First-principles data

* monoclinic AsBiO$_2$Sr$_2$Te$_3$ [Cm]: HSE06 cell volume per atom 27.3 Å3/atom
* hexagonal MnMoNi$_6$ [P-6m2]: N12 (remark: doubtful: it includes the strain energy of another functional's geometry) ΔH$_f$ -0.05 eV atom⁻¹
* triclinic C$_{18}$H$_{10}$F$_6$ [P-1], at 2 GPa: HSE06+D3 cell parameter a 6.645 Å, cell parameter along the b axis 6.733 Å, unit-cell parameter c 7.126 Å, density ρ 1.818 g/cm^3, average nearest-neighbor distance ⟨d$_{NN}$⟩ 1.192 Å, shortest bond length from F to its first coordination sphere 1.342 Å
* monoclinic C$_4$H$_6$O [C2/c]: SevenNet-0+D3(BJ) (machine-learned potential) (remark: doubtful: it relaxed to a cell whose proportions differ from the given one's by over 8%) minimum optical phonon frequency ω$_{min}$ at the Γ point (imaginary modes negative) 38.05 cm-1
* orthorhombic GeO$_4$Si [Cmmm]: MACE-MPA-0 (machine-learned potential) K$_0$ 246 GPa
* monoclinic Ag$_2$MgMnO$_4$ [P2/m], -0.75% biaxial strain in the (001) plane: HSE06 theoretical bandgap 1.50 eV
* SbSe2 [P-3m1]: revTPSS (remark: doubtful: it includes the strain energy of another functional's geometry) relative energy E$_{rel}$ (reference: C2/m structure) 59.71 meV/atom
* tetragonal C$_5$CuN$_6$OOs [I4mm]: SOGGA11 (remark: doubtful: it includes the strain energy of another functional's geometry) ΔH$_f$ 0.36 eV atom⁻¹